[r2SCAN] cubic BN (F-43m) with Ge/(Ge+N) = 3.12% (2.7×10²¹ cm⁻³), neutral impurities periodically arranged on sites of 3m symmetry, undoped crystal's r2SCAN cell dimensions, no spin-orbit interaction (remark: not checked against measurements; another form is close in energy, and other methods may prefer it): computed first moment of the majority-spin Ge p-derived in-gap band, measured from the VBM = 1.84 eV, computed bottom of the majority-spin Ge p level in the gap above the valence band edge = 1.37 eV, computed upper edge of the majority-spin germanium p level in the band gap above the valence-band maximum = 2.15 eV, occupation of the majority-spin Ge-p level between the VBM and CBM = 100 %, Ge character of the majority-spin Ge p level in the band gap = 33 %